First-principles data

Crystal & System & Theory & Remark & Result \\
\hline
gaseous Rh(NO) & name: nitrosylrhodium & B2GP-PLYP-D3(BJ)//ωB97X-D3(BJ) & not checked against measurements; spin-contaminated; this method's vertical and adiabatic electronic energies are in an impossible order, so at least one is poor & adiabatic electron affinity Eea 0.42 eV \\
amorphous In-Ga oxide (In:Ga = 1:2) & Ga atom (bonded to 4 O at 1.82 to 1.89 Å), defect-free, quenched sample 7 & LAK on r²SCAN geometries & such values missed their lab check; a learned potential made the glass & NQCC C_Q for Ga-71 -14.6 MHz \\